Ti₂GaN MAX phase | r2SCAN meta-GGA | unit cell dimension a 2.997 Å | c 13.25 Å | calculated density 5.781 g/cm^3 | average nearest-neighbour interatomic distance 2.252 Å; vs experiment: a = 3, c = 13.3 Å, density = 5.75 g/cm³ (theoretical density from lattice parameters)